Formula & Space group & Functional & Calculated bandgap [eV] \\
\hline
SnCrAgS$_3$ & Cmcm & HSE & 1.04 \\